Computed values

With transition-state theory on r2SCAN+rVV10, we obtain for bis(ethylcyclopentadienyl)ruthenium adsorbed on a full inhibitor layer of acetic acid (bound by AcOH → C2H3O2* + ½ H2; 7.6 per nm²) on bare Ru(0001) (1.57 nm² cell, gas at 10 Pa) (remark: not checked against measurements; with estimated vibrations) a log10 of the equilibrium fractional coverage by the intact molecule, ignoring reactions (250 °C) of -10.1.

With transition-state theory on ωB97M-V//r2SCAN+rVV10, we obtain for tris(tert-butoxy)(hydroxy)silane adsorbed on a-Si$_3$N$_4$ slab terminated by NH$_2$ (4.3 nm⁻²) and NH (4.3 nm⁻²) (10 Pa gas pressure, 1.16 nm² cell) (remark: not checked against measurements; crowded by its periodic images; one patch of a glass that a learned potential made; the slab has a lower form) a log10 of the equilibrium fractional coverage by the intact molecule, ignoring reactions (250 °C) of -1.7.

Calculations on MoO2Cl2 adsorbed on a full inhibitor layer of (dimethylamino)trimethylsilane (bound by SiMe3(NMe2) → SiC5H14N* + ½ H2; 2.0 per nm²), less one molecule per cell, on bare W(110) slab (10 Pa gas pressure, 1.48 nm² cell) with transition-state theory on r2SCAN+rVV10 (remark: not checked against measurements; the adsorbed precursor has a lower state, perhaps behind a barrier; with estimated vibrations) yield a log10 of the equilibrium fractional coverage by the intact molecule, ignoring reactions (400 °C) of 0.0.

Calculations on bis(ethylcyclopentadienyl)ruthenium adsorbed on a full inhibitor layer of CF3COOH (bound by CF3COOH + OH* → C2O2F3* + H2O; 3.4 per nm²) on amorphous SiO$_2$ film surface with an areal OH density of 4.1/nm² (10 Pa gas pressure, 1.45 nm² cell) with transition-state theory on r2SCAN+rVV10 (remark: not checked against measurements; crowded by its periodic images; one patch of a glass that a learned potential made; the slab has a lower form; with estimated vibrations) yield a log10 of the equilibrium fractional coverage by the intact molecule, ignoring reactions (250 °C) of -8.3.